1. Y₂Sc₄Sn₃O₂ (101) surface in I4/mmm, no. 139, film thickness 4.3 Å: DFT (r2SCAN) N(E) within ~0.2 eV of EF 0.931 states/eV per atom
2. RuRh₃, film, in (100) orientation,, thickness t ≈ 8 Å: v2-sregTM N(E) within ~0.2 eV of EF 1.682 states/eV per atom
3. TiTa₂ in I4/mmm, no. 139: LDA (VWN) N(E) within ~0.2 eV of EF 1.872 states/eV per atom, ⟨vF⟩ 3.233 10⁵ m/s
4. Hf₂AsP in R3̄m, no. 166: DFT (r2SCAN) N(E) within ~0.2 eV of EF 0.379 states/eV per atom, ⟨vF⟩ 5.967 10⁵ m/s
5. Ti2WRu in P4/mmm, (110) surface, 10.9 Å film: optB88-vdW N(E) within ~0.2 eV of EF 1.135 states/eV per atom
6. NbCo₄Al₅ (110) surface in P4/mmm, no. 123, film thickness 6.0 Å: hybrid DFT (HSE06) N(E) within ~0.2 eV of EF 0.460 states/eV per atom
7. RhPd₂In₆ (112̄0) surface in P3̄m1, no. 164, film thickness 4.5 Å: DFT (PBEsol) (remark: doubtful) N(E) within ~0.2 eV of EF 0.636 states/eV per atom
8. TiRhP (101̄0) surface in P6̄2m, no. 189, film thickness 21.5 Å: DFT (r2SCAN) N(E) within ~0.2 eV of EF 0.692 states/eV per atom
9. HfAuCuIn (110) surface in F4̄3m, no. 216, film thickness 9.2 Å: optB88-vdW N(E) within ~0.2 eV of EF 0.484 states/eV per atom
10. CaCuSb in P6₃/mmc, no. 194: DFT (r2SCAN) N(E) within ~0.2 eV of EF 0.126 states/eV per atom
11. BaCaZn in I4mm: optB86b-vdW N(E) within ~0.2 eV of EF 1.015 states/eV per atom, ⟨vF⟩ 3.528 10⁵ m/s
12. Ba₆O₅F (010) surface in C2/m, no. 12, film thickness 17.4 Å: DFT (r2SCAN) N(E) within ~0.2 eV of EF 0.281 states/eV per atom